- ZnInGaO4 in R3m, manganese dopant on a gallium site (MnGa), chemically ordered model, uncharged defect, 4 unpaired e⁻: DFT-PBEsol Mn self-force constant along the softest principal axis 14.1 eV/Å², on-site IFC of Mn (intermediate axis) 14.1 eV/Å², maximum principal value of the onsite force-constant tensor Φii of the manganese atom 22.5 eV/Å²